Computed values

Formula; Space group; Case; Functional; Calculated energy band gap [eV]
Ga3InPSb3; P1, triclinic; (010) facet, 6.4 Å thick film; HSE; 0.62
InY2Zn; -; film, in (110) orientation,, thickness t ≈ 8 Å; GGA-PBEsol; 0.00
Al2O7Si2; P21/c, monoclinic; (010) facet, 14.0 Å thick film; N12-SX; 6.46
Au3KSn3; Pmmn, orthorhombic; (001) facet, 9.3 Å thick film; TM; 0.00
Cu3BiSe4; Pmn21; (110) surface, 10.4 Å film; r²SCAN; 0.00
PbSe2Sn; R3m, rhombohedral; 2D form, layer count 4; LAK; 0.00
AgAuIn2Ni; P3m1, trigonal; (11-20) facet, 6.6 Å thick film; HSE; 0.00
Co3Pt4Ni; I4/mmm; -; HISS; 0.00
GaAlSSe2; Cc; (010) surface, 17.2 Å film; HSE12s+SOC; 3.01
Al2BaSe2Te2; Cccm, orthorhombic; -; r2SCAN+D3(BJ); 2.52
Pd3Sc2Y; P4/mmm, tetragonal; (110) facet, 9.4 Å thick film; BEEF-vdW; 0.00
BaGe3Pd; -; film, in (100) orientation,, roughly 9 Å in thickness, outermost Pd sites occupied by Rh; HSEsol; 0.00
FeRhPd; P4/nmm; (110) surface, 3.8 Å film; HSE; 0.00
S4V5; I4/m, tetragonal; (101) facet, 5.9 Å thick film; PBEsol+DMFT; 0.00
TaNiTe2; Pmna; sheet, 1 layer; r2SCAN+rVV10; 0.00
CoCuNi; P4mm, tetragonal; (110) facet, 5.2 Å thick film; HSE; 0.00